Computed values

Crystal	Symmetry	System	Functional	Remark	Result
Co2FeAl	Fm-3m	+1.5% uniaxial strain along [001], other dimensions held	PBE+rVV10L	doubtful	density of states within about 0.2 eV of the Fermi level 0.256 states/eV per atom; spin polarisation near the Fermi level 69.47 %
Ga5SbP2As4	R3	-	MACE-MPA-0 (machine-learned potential)	-	volume 23.8 Å³/atom